Computed values

| crystal | space group | case | functional | remark | result |
|---|---|---|---|---|---|
| ordered Ga0.25Al0.75P | P-43m | Ag(Al), alloy with ordered site occupancies | DFT (r2SCAN) | this charge state isn't settled | silver Bader net charge at a total defect charge of 0 0.19 e |
| Si–N bond rupture upon H3PO4 attack on the silicon nitride model compound Si(NH2)2(OH)-NHSiH3 in aqueous media | - | 3 added explicit waters, c(etchant) = 1 mol/L, along the associative path | B3LYP-D4/C-PCM | this method missed its lab check; probably overstates the barrier, as another protonated group would leave first; ωB97M-V's Si-N barriers are far below those from measured etch rates | free energy rise between the two structures that determine the ωB97M-V barrier (25 °C) 72.1 kJ/mol |
| ScN | Fm-3m | brittle cleavage parallel to the (211) crystallographic plane, stepped cut, 6.36 × 7.79 Å cell | r2SCAN+rVV10 on r2SCAN geometries | not checked against measurements; may depend on the slab's thickness | work of cleavage into two relaxed surfaces with the energetically most favourable structure found at the r2SCAN level 6.14 J m-2 |
| rutile SnO2 | P42/mnm | Mn(Sn), charge -1, spin 2, about C2h symmetry, nucleus: Mn with 6 O at 1.95 to 2.12 Å, part of the defect and with the most spin | r2SCAN on HSE06 geometries | not checked against measurements | ⁵⁵Mn quadrupole coupling constant CQ 63.3 MHz |
| F-doped 2H-MoTe2 (P63/mmc) with 1% of Te sites substituted (2.6×10²⁰ cm⁻³) | - | bulk layered host, neutral dopants in periodic supercell geometry, lattice held at undoped r2SCAN+rVV10 values, site sym. m, w/o SOC | TASK on r2SCAN+rVV10 geometries | not checked against measurements; another form is close in energy, and other methods may prefer it | valence-band shift ΔEv relative to the undoped crystal, aligned at the host cores 0.001 eV; retained spectral weight at the valence band maximum (VBM) 98 %; F character of the VBM 0.1 %; VBM spin splitting (minority − majority) 0.011 eV; dopant-induced CB edge shift (host-core reference) 0.003 eV; unfolded spectral weight of the conduction band minimum 93 % |
| α-quartz SiO2 | P3221 | Mg on Si's site next to interstitial Na, charge 0, spin 1/2, about C1 symmetry, nucleus: O with 2 Si at 1.62 Å, 2.6 Å from the atom with the most spin | DD-PBE0 on HSE06 geometries | - | ¹⁷O hyperfine coupling (Axx + Ayy + Azz)/3 -9.50 MHz; electron–nuclear dipolar coupling constant T for ¹⁷O (A∥ = A_iso + 2T) -4.94 MHz; e²qQ/h for ¹⁷O -5.43 MHz; local spin population from Voronoi analysis 0.025 electrons |
| reaction Ir(C2H4)2(Cp)* + O* → Ir(cyclo[CCHCHCHCH])(C2H4)2* + OH* on Ir(100) | - | - | harmonic transition-state theory on r2SCAN+rVV10//rev-vdW-DF2 | the same calculation in rev-vdW-DF2 missed its lab check on barriers; a lower minimum lies just before the saddle; DFT didn't follow the whole path | common logarithm of the rate constant of the forward reaction in s⁻¹ per site, at 200 °C and unit coverages 11.6; common logarithm of the rate constant of the forward reaction in s⁻¹ per site, at 300 °C and unit coverages 11.7; common logarithm of the rate constant of the forward reaction in s⁻¹ per site, at 400 °C and unit coverages 11.8 |
| A-La2O3 | - | Mn(La), charge +2, spin 1, about C3v symmetry, nucleus: O with 1 Mn at 1.73 Å and 3 La at 2.46 Å, 1.73 Å from the atom with the most spin | hybrid DFT (HSE06) | - | ¹⁷O hyperfine coupling (Axx + Ayy + Azz)/3 -3.78 MHz; electron–nuclear dipolar coupling constant T for ¹⁷O (A∥ = A_iso + 2T) 7.82 MHz; e²qQ/h for ¹⁷O -6.48 MHz; quadrupolar asymmetry parameter ηQ 0.00; local spin population from Voronoi analysis 0.046 electrons; s contribution to the site's PAW-sphere spin magnetisation 0.001 electrons |